| compound | space group | system | method | result |
|---|---|---|---|---|
| triclinic MoBi14O24 | P1, triclinic | Li interstitial | r2SCAN, against HSE06's band edges | defect's donor level, below the conduction-band bottom 0.70 eV; defect's acceptor level, above the valence-band top 3.22 eV; defect's deepest level, from the nearer band edge 0.70 eV |
| CaAs2O6 | P-31m | (11-22) surface | r2SCAN | surface energy 0.95 J/m² |
| tetragonal Ga4Ca(110) | I4/mmm, tetragonal | - | r2SCAN | surface energy 0.67 J/m² |
| rhombohedral CeKS2 | R-3m, rhombohedral | - | r2SCAN | density 3.55 g/cm³; energy above competing phases -133 meV/atom; cohesive energy 4.84 eV/atom |
| tetragonal PtMg8Cu16Ge7Te32 | I-42m, tetragonal | - | r2SCAN+rVV10 | shear modulus 17 GPa; Young's modulus 46 GPa |
| tetragonal InMoTi2 | P4/mmm, tetragonal | - | r2SCAN | shear modulus 62 GPa; Young's modulus 162 GPa |
| tetragonal Ni2TmGe2 | I4/mmm, tetragonal | - | r2SCAN, from the Fermi surface | mean plasma frequency 5.03 eV |
| hexagonal Zr3MgC2 | P6_3/mmc, hexagonal | - | r2SCAN | formation energy -0.72 eV per atom |